When oxygen vacancy near the a-Al₂O₃/a-SiO₂ interface (a-Al₂O₃ side, 4.4 Å from interface 1, site with 3 Al nearest neighbors) is calculated with TASK (remark: one site in one model; the same calculation in HSE06 missed its lab check), the 0/-2 CTL referenced to the VBM of amorphous Al₂O₃ is 4.99 eV. When oxygen vacancy near the a-Al₂O₃/a-InGaZnO₄ interface (a-Al₂O₃ side, 1.4 Å from interface 2, site with 3 Al nearest neighbors) is calculated with HSE06 (remark: one site in one model; one charge is only metastable; a nearby site is lower; a lower state of another sort isn't counted; not converged with the cell's size; a lower structure may be missing; this method missed its lab check), the +2/0 CTL referenced to the VBM of amorphous Al₂O₃ is 3.38 eV and the (+2/0) charge transition level below the CBM of amorphous Al₂O₃ is 2.05 eV. We ran HSE06 on oxygen vacancy near the a-Al₂O₃/a-In₃GaZn₂O₈ interface (5.2 Å from interface 2 in a-In₃GaZn₂O₈, coordinated by 2 In and 2 Zn) (remark: one site in one model; one charge is only metastable; the glass itself may hold the carrier; a lower structure may be missing; this method missed its lab check) and found that its +2/0 CTL referenced to the VBM of amorphous Al₂O₃ is 2.84 eV and its (+2/0) charge transition level below the CBM of amorphous Al₂O₃ is 2.59 eV. We ran HSE06 on oxygen vacancy near the a-Al₂O₃/a-InGaZn₄O₇ interface (a-Al₂O₃ side, 4.1 Å from interface 1, site with 3 Al nearest neighbors) (remark: one site in one model; one charge is only metastable; the defect moves or rebonds away from this site; not converged with the cell's size; a lower structure may be missing; this method missed its lab check) and found that its +2/0 CTL referenced to the VBM of amorphous Al₂O₃ is 3.89 eV and its (+2/0) charge transition level below the CBM of amorphous Al₂O₃ is 1.55 eV. When H interstitial near the amorphous Al₂O₃/amorphous InGa₃Zn₂O₈ interface (amorphous Al₂O₃ layer, 2.6 Å away from interface 1, bonded to 1 oxygen when the charge is +1 and to 1 aluminum when it is -1) is calculated with HSE06 (remark: one site in one model; one charge is only metastable; this method missed its lab check), the +1/-1 CTL referenced to the VBM of amorphous Al₂O₃ is 3.77 eV and the (+1/-1) charge transition level below the CBM of amorphous Al₂O₃ is 1.67 eV.